DFT results

Ir$_4$Bi$_3$SbP$_4$ in P1
functional: r2SCAN
density: 11.60 g/cm³
mean distance to the nearest neighbour: 2.439 Å
lattice constant a: 6.281 Å
lattice constant b: 6.356 Å
lattice constant c: 6.372 Å
mean distance from Sb to its 4 nearest neighbours: 2.697 Å

Hf$_2$PdH$_2$ in I4/mmm
functional: PBEsol
density of states within about 0.2 eV of the Fermi level: 0.632 states/eV per atom
Drude plasma energy (mean over directions): 5.099 eV
Drude plasma energy (in the basal plane): 5.219 eV
Drude plasma energy (along c): 4.850 eV
resistivity times mean free path, ρλ (mean over directions): 8.683 10⁻¹⁶ Ω m²
resistivity times mean free path, ρλ (in the basal plane): 8.407 10⁻¹⁶ Ω m²

MgWPt$_2$ in P4/mmm
functional: PBEsol
elastic constant C33: 283.5 GPa
elastic constant C44: 108.0 GPa
Drude plasma energy (mean over directions): 5.972 eV
Drude plasma energy (in the basal plane): 6.349 eV
Drude plasma energy (along c): 5.134 eV
resistivity times mean free path, ρλ (mean over directions): 9.752 10⁻¹⁶ Ω m²

LaAgSSe in R-3m
functional: MACE-MPA-0 (machine-learned potential)
volume: 25.6 Å³ per atom

Hf$_2$Ga in I4/mmm, with the lattice vectors of Ti$_2$Ga
functional: PBEsol
computed band gap: 0.00 eV
measured: unstrained Hf2Ga (C16 (Al2Cu type), I4/mcm): band gap = 0 eV (a metal, no gap)

Sr$_2$CdO$_3$ in Immm
functional: r2SCAN
computed smallest direct gap: 1.355 eV

TaSi$_3$C$_4$ in R3m
functional: OFR2
formation energy: -0.10 eV per atom

Hf$_8$Fe$_3$Ni in P422
functional: PBEsol
elastic constant C33: 224.1 GPa
elastic constant C44: 35.08 GPa
Poisson's ratio (Hill average): 0.377
longitudinal speed of sound in a polycrystal: 3.860 km/s
transverse speed of sound in a polycrystal: 1.715 km/s
elastic Debye temperature: 221.9 K

rhombohedral BiAlO$_3$, (11$\bar{2}$0) in-plane biaxial strain of +1.6%
functional: HSE06
computed band gap: 4.17 eV

HfZr$_4$Zn$_3$ in P4/mmm
functional: PET-OMat-S (machine-learned potential)
bulk modulus: 102 GPa

La$_2$SnSe$_4$ in C2/m
functional: PET-OMAD-S (machine-learned potential)
formation energy: -1.40 eV per atom

strontium aluminate in C2
functional: PBEsol
lattice constant a: 8.968 Å
lattice constant b: 5.065 Å
lattice constant c: 8.470 Å
density: 3.557 g/cm³
mean distance to the nearest neighbour: 1.860 Å
β of the conventional cell: 93.77 °

ordered Mg$_{0.25}$Zn$_{0.75}$Se$_{0.25}$Te$_{0.75}$ in Pmm2
functional: HSE06
computed smallest direct gap: 2.266 eV

PdSe$_2$Br$_6$ in P$\bar{1}$, at a pressure of 4 GPa
functional: HSE06+D3
remark: without LO-TO splitting
highest zone-center phonon: 305 cm⁻¹

Ti$_2$AlSiGe in Imm2, with the lattice vectors of Hf$_2$AlSiGe
functional: PBEsol
remark: without LO-TO splitting
highest zone-center phonon: 405 cm⁻¹

ordered Ba$_{0.5}$Ca$_{0.5}$AgTeF in P4mm
functional: PBEsol
computed band gap: 1.33 eV

Mg2ScIn in P4/mmm
functional: RPA@r2SCAN
formation energy: -0.25 eV per atom

Cu$_2$YBiO$_6$ in R3
functional: PBEsol+DMFT
largest lasting moment of a d shell in the paramagnet: 0.127 μB
largest instantaneous moment of a d shell: 0.947 μB
mass enhancement of the quasiparticles: 1.331

TiNbNi$_2$Zn$_2$ in P$\bar{3}$m1, at a pressure of 20 GPa
functional: r2SCAN+SOC
volume: 12.1 Å³ per atom

Sr2Fe2OSe2F2 in I4/mmm, at 8 GPa
functional: rVV10
density of states within about 0.2 eV of the Fermi level: 0.518 states/eV per atom
spin polarisation near the Fermi level: 6.32 %
largest spin moment on one atom: 3.002 μB

CaSnCl$_4$ in C2/m
functional: r2SCAN+rVV10
volume: 28.6 Å³ per atom

rocksalt strontia in Fm$\bar{3}$m, applied [001]–[110] shear of +1.2%
functional: HSE06
computed smallest direct gap: 4.851 eV
measured: unstrained SrO (NaCl type, Fm-3m): smallest direct gap = 5.79 eV (single crystal, 2 K, direct gap at X point)

KNa$_2$SbO$_4$ in I$\bar{4}$2m, with the lattice vectors of RbNa$_2$SbO$_4$
functional: PBEsol
static dielectric constant: 8.7

NiPtAl$_2$ in P4/mmm, uniaxial strain ε = -0.8% along [001]
functional: rVV10
remark: without LO-TO splitting
highest zone-center phonon: 323 cm⁻¹